LAK with a full core hole on r2SCAN geometries run on InGaZnO4 quenched into the amorphous state at 3 K ps⁻¹, O atom (neighbours Ga at 1.88 Å (which has 4 O), Zn at 2.00 Å (3 O), Zn at 2.10 Å (4 O), In at 2.18 Å (5 O); 2.97 Å from the defect) at an O vacancy (charge +2; the missing O was bonded to 1 In, 1 Ga and 2 Zn; nearest metals Zn at 2.2 Å, In at 2.5 Å, Ga at 2.7 Å, Zn at 3.0 Å and In at 3.5 Å), smeared by 1 eV, energy axis anchored to the peak position measured for ZnO (remark: such values missed their lab check; a learned potential made the glass; includes a lasting rearrangement of the glass) finished: onset energy of the oxygen K-edge NEXAFS spectrum at the 0.25 Mb level = 532.30 eV, centroid energy of the O K-edge absorption spectrum between 528 and 548 eV = 538.30 eV, energy of the 1st of 5 peaks in the oxygen K-edge X-ray absorption spectrum = 533.4 eV, O K-edge XAS peak position (peak 2 of 5) = 535.5 eV, position of the 3rd of 5 oxygen K-edge X-ray absorption peaks = 537.5 eV, energy of the 4th of 5 peaks in the oxygen K-edge X-ray absorption spectrum = 541.2 eV